{"formula": "Mo2Te3Se", "sg": "P3m1", "xc": "r2SCAN+rVV10", "shear modulus [GPa]": 31, "Young's modulus [GPa]": 75}
{"formula": "hexagonal CuBaAs", "sg": "P63/mmc", "xc": "r2SCAN+rVV10", "shear modulus [GPa]": 39, "Young's modulus [GPa]": 97}
{"formula": "cubic AlWFe2", "sg": "Fm-3m", "xc": "DFT (PBEsol)", "shear modulus [GPa]": 121, "Young's modulus [GPa]": 311}
{"formula": "La5YO8(NO3)2", "sg": "P-1", "xc": "DFT (r2SCAN)", "shear modulus [GPa]": 25, "Young's modulus [GPa]": 65}
{"formula": "LaMg2Ni9", "sg": "R-3m", "xc": "DFT (r2SCAN)", "shear modulus [GPa]": 65, "Young's modulus [GPa]": 168}
{"formula": "tetragonal OsW8Si18", "sg": "I4/mmm", "xc": "DFT (r2SCAN)", "shear modulus [GPa]": 186, "Young's modulus [GPa]": 441}
{"formula": "trigonal Al2BeC2", "sg": "P-3m1", "xc": "DFT (r2SCAN)", "shear modulus [GPa]": 137, "Young's modulus [GPa]": 327}
{"formula": "monoclinic Ag6Ba5C32", "sg": "P2/m", "xc": "DFT (r2SCAN)", "shear modulus [GPa]": 59, "Young's modulus [GPa]": 146}
{"formula": "Y2NiCrO6", "sg": "P21/c", "xc": "r2SCAN+U", "shear modulus [GPa]": 87, "Young's modulus [GPa]": 227}
{"formula": "Tm3Fe5O12", "sg": "Ia-3d", "xc": "r2SCAN+U+rVV10", "shear modulus [GPa]": 79, "Young's modulus [GPa]": 207}
{"formula": "tetragonal Bi2Nb7K", "sg": "P4/nmm", "xc": "r2SCAN+rVV10", "shear modulus [GPa]": 16, "Young's modulus [GPa]": 40}
{"formula": "monoclinic Mg34SiTe36", "sg": "Pm", "xc": "r2SCAN+rVV10", "shear modulus [GPa]": 13, "Young's modulus [GPa]": 34}